a-SiO₂ surface at a coverage of 4.1 OH/nm², band of the symmetric C-H stretch of CH2 bonded to C and N (2 modes per cell) at the reacting site before the step O-H* + (O)2Hf(NEtMe)2* → (O)3Hf(NEtMe)* + HNEtMe (earlier: Hf(NEtMe)4 binds at O-H and loses NEtMe as HNEtMe, then the grafted group loses NEtMe as HNEtMe to another O-H), 1.5 nm² surface cell by r²SCAN+rVV10 (remark: one small patch, and a learned potential made the glass) → mean length of the stretching bonds 1.101 Å, Cartesian force constant between the bond's two atoms (along the bond) 27.5 eV/Å²